## bare TiN(100), ordered monolayer of the carboxylic acid C12H24O3 (R-COOH → RCOO* + ½ H2, R = 11-hydroxyundecyl), 3.74 molecules per nm², 1 per cell
rev-vdW-DF2 results
number of gauche defects in the chains: 0 per cell
average number of molecule–surface bonds: 2 per molecule
mean bond length between adsorbate O and surface Ti: 2.08 Å

## bare Ta(110), ordered monolayer of the carboxylic acid C12H25NO2 (R-COOH → RCOO* + ½ H2, R = 11-aminoundecyl), 3.72 molecules per nm², 2 per cell
rev-vdW-DF2 results
remark: a carboxylate has bent over, and binds through its carbon too
number of gauche defects in the chains: 0 per cell
average number of molecule–surface bonds: 7.5 per molecule
mean bond length between adsorbate O and surface Ta: 2.18 Å
mean bond length between adsorbate C and surface Ta: 2.54 Å

## bare tetragonal SrTiO3(001), TiO2-ended, ordered monolayer of the phosphonic acid C8H19O3P (R-PO(OH)2 → RPO3H* + H*, R = octyl, H* on a surface anion), surface density 4.95 molecules per nm², 3 in each cell
rev-vdW-DF2 results
remark: a proton has passed between the heads, so the equation gives their average form
number of gauche defects in the chains: 0 per cell
average number of molecule–surface bonds: 1.33 per molecule
mean bond length between adsorbate O and surface Ti: 1.99 Å

## bare β-Ga2O3(010), ordered monolayer of the alcohol C8H18O (R-OH → RO* + H*, R = octyl, H* on a surface anion), 2.91 molecules per nm², 2 per cell
rev-vdW-DF2 results
remark: includes a rearrangement of the surface
number of gauche defects in the chains: 0 per cell
average number of molecule–surface bonds: 1 per molecule
mean bond length between adsorbate O and surface Ga: 1.81 Å

## pristine Co(0001), ordered monolayer of the carboxylic acid C12H22O2 (R-COOH → RCOO* + ½ H2, R = undec-10-enyl), surface density 3.81 molecules per nm², 1 in each cell
rev-vdW-DF2 results
number of gauche defects in the chains: 0 per cell
average number of molecule–surface bonds: 2 per molecule
mean bond length between adsorbate O and surface Co: 1.98 Å

## bare rutile TiO2(110), ordered monolayer of the sulfonic acid C18H38O3S (R-SO3H → RSO3* + H*, R = octadecyl, H* on a surface anion), 5.23 molecules per nm², 2 per cell
rev-vdW-DF2 results
remark: sensitive to the slab's thickness; not every molecule is bonded to the surface; protons moved, so the layer isn't quite the equation's product
number of gauche defects in the chains: 0 per cell
average number of molecule–surface bonds: 1 per molecule
mean bond length between adsorbate O and surface Ti: 2.08 Å

## bare CoSi2(111), ending in a Si-Co-Si trilayer, ordered monolayer of the phosphonic acid C4H11O3P (R-PO(OH)2 → RPO3H* + ½ H2, R = butyl), surface density 4.1 molecules per nm², 2 in each cell
rev-vdW-DF2 results
remark: a packing that reacted further is lower, so the layer may not last
number of gauche defects in the chains: 0 per cell
average number of molecule–surface bonds: 1.5 per molecule
mean bond length between adsorbate O and surface Si: 1.78 Å

## pristine AlN(101̄0), ordered monolayer of the amine C8H19N (R-NH2 → RNH2*, R = octyl), surface density 3.24 molecules per nm², 1 in each cell
rev-vdW-DF2 results
remark: protons moved, so the layer isn't quite the equation's product
number of gauche defects in the chains: 0 per cell
average number of molecule–surface bonds: 1 per molecule
N(molecule)–Al(surface) bond length: 1.83 Å

## pristine RuAl(110), ordered monolayer of the carboxylic acid C13H23F3O2 (R-COOH → RCOO* + ½ H2, R = 12,12,12-trifluorododecyl), surface density 3.99 molecules per nm², 1 in each cell
rev-vdW-DF2 results
remark: r2SCAN+rVV10's magnetism here may be an artefact
number of gauche defects in the chains: 0 per cell
average number of molecule–surface bonds: 2 per molecule
mean bond length between adsorbate O and surface Ru: 2.12 Å

## hydroxylated monoclinic ZrO2(-111), with 4.5 bridging OH per nm², ordered monolayer of the silanetriol C12H28O3Si (O-H* + R-Si(OH)3 → O-Si(OH)2R* + H2O, R = dodecyl), 2.25 molecules per nm², 1 per cell
rev-vdW-DF2 results
remark: the silanes aren't cross-linked; protons moved, so the layer isn't quite the equation's product; includes a rearrangement of the surface
number of gauche defects in the chains: 0 per cell
average number of molecule–surface bonds: 2 per molecule
Si(molecule)–O(surface) bond length: 1.64 Å
O(molecule)–Zr(surface) bond length: 2.21 Å

## bare rutile GeO2(110), ordered monolayer of the thiol C8H18S (R-SH → RS* + H*, R = octyl, H* on a surface anion), 3.74 molecules per nm², 2 per cell
rev-vdW-DF2 results
remark: sensitive to the slab's thickness
number of gauche defects in the chains: 0 per cell
average number of molecule–surface bonds: 1 per molecule
mean bond length between adsorbate S and surface Ge: 2.34 Å

## pristine ZrN(100), ordered monolayer of the amine C18H39N (R-NH2 → RNH2*, R = octadecyl), surface density 4.77 molecules per nm², 1 in each cell
rev-vdW-DF2 results
number of gauche defects in the chains: 0 per cell
average number of molecule–surface bonds: 1 per molecule
N(molecule)–Zr(surface) bond length: 2.45 Å

## pristine Ti(0001), ordered monolayer of the phosphonic acid C4H11O3P (R-PO(OH)2 → RPO3H* + ½ H2, R = butyl), surface density 3.85 molecules per nm², 2 in each cell
rev-vdW-DF2 results
remark: r2SCAN+rVV10's magnetism here may be an artefact; without spin, though the layer may be magnetic
number of gauche defects in the chains: 0 per cell
average number of molecule–surface bonds: 4 per molecule
mean bond length between adsorbate O and surface Ti: 2.20 Å

## pristine Al(111), ordered monolayer of the sulfonic acid C12H26O3S (R-SO3H → RSO3* + ½ H2, R = dodecyl), surface density 4.84 molecules per nm², 1 in each cell
rev-vdW-DF2 results
number of gauche defects in the chains: 0 per cell
average number of molecule–surface bonds: 2 per molecule
mean bond length between adsorbate O and surface Al: 1.98 Å

## hydroxyl-terminated α-Al₂O₃(0001) (bridging OH, 15.3 nm⁻²), ordered monolayer of the silanetriol C11H27NO3Si (O-H* + R-Si(OH)3 → O-Si(OH)2R* + H2O, R = 11-aminoundecyl), surface density 3.41 molecules per nm², 2 in each cell
rev-vdW-DF2 results
remark: the silanes aren't cross-linked
number of gauche defects in the chains: 1 per cell
average number of molecule–surface bonds: 1 per molecule
mean bond length between adsorbate Si and surface O: 1.65 Å

## pristine Ni(111), ordered monolayer of the sulfonic acid C12H26O3S (R-SO3H → RSO3* + ½ H2, R = dodecyl), surface density 4.81 molecules per nm², 1 in each cell
rev-vdW-DF2 results
number of gauche defects in the chains: 0 per cell
average number of molecule–surface bonds: 2 per molecule
mean bond length between adsorbate O and surface Ni: 1.96 Å

## bare wurtzite ZnO(10-10), ordered monolayer of the thiol C11H25NS (R-SH → RS* + H*, R = 11-aminoundecyl, H* on a surface anion), 3.98 molecules per nm², 2 per cell
rev-vdW-DF2 results
number of gauche defects in the chains: 0 per cell
average number of molecule–surface bonds: 1.5 per molecule
mean bond length between adsorbate S and surface Zn: 2.34 Å

## pristine Au(111), ordered monolayer of the phosphonic acid C6H6F9O3P (R-PO(OH)2 → RPO3H* + ½ H2, R = 1H,1H,2H,2H-perfluorohexyl), surface density 3.43 molecules per nm², 1 in each cell
rev-vdW-DF2 results
remark: without the herringbone reconstruction
number of gauche defects in the chains: 0 per cell
average number of molecule–surface bonds: 2 per molecule
mean bond length between adsorbate O and surface Au: 2.31 Å

## pristine NiAl(110), ordered monolayer of the amine C18H39N (R-NH2 → RNH2*, R = octadecyl), surface density 4.33 molecules per nm², 1 in each cell
rev-vdW-DF2 results
number of gauche defects in the chains: 0 per cell
average number of molecule–surface bonds: 1 per molecule
N(molecule)–Al(surface) bond length: 2.13 Å

## bare Rh(111), ordered monolayer of the sulfonic acid C18H38O3S (R-SO3H → RSO3* + ½ H2, R = octadecyl), 4.6 molecules per nm², 2 per cell
rev-vdW-DF2 results
number of gauche defects in the chains: 0 per cell
average number of molecule–surface bonds: 2.5 per molecule
mean bond length between adsorbate O and surface Rh: 2.16 Å

## pristine GaN(101̄0), ordered monolayer of the phosphonic acid C11H23O3P (R-PO(OH)2 → RPO3H* + H*, R = undec-10-enyl, H* on a surface anion), surface density 4.06 molecules per nm², 2 in each cell
rev-vdW-DF2 results
remark: protons moved, so the layer isn't quite the equation's product
number of gauche defects in the chains: 0 per cell
average number of molecule–surface bonds: 1.5 per molecule
mean bond length between adsorbate O and surface Ga: 1.86 Å